Calculated properties

Q: What does r²SCAN+rVV10 give for BaPb(BO3)2 (R-3)?
A: The density is 5.66 g/cm³, the energy above competing phases is 6 meV/atom and the cohesive energy is 5.87 eV/atom.

Task: estimate the PBE result for Cr3FeB2 (Fdd2).
Answer: density 7.06 g/cm³, energy above competing phases 6 meV/atom, cohesive energy 5.33 eV/atom and states at Fermi level 0.84 per eV per atom